TbRh3B2 (P6/mmm) was studied in r²SCAN, where its hyperbolic window width equals 0.00 eV and its interband ε_2 averaged over 800–2500 nm equals 32. Within r²SCAN, CsPO2Cl2 (Pnma) is found to have a 5p orbital population per Cs atom (occupied states) of 6.0, an occupied Cs 5p band center relative to the valence band maximum of -5.50 eV, a 3p orbital population per P atom (occupied states) of 1.3, an occupied P 3p band center relative to the valence band maximum of -4.25 eV, a 2p orbital population per O atom (occupied states) of 5.0 and an occupied O 2p band center relative to the valence band maximum of -1.67 eV.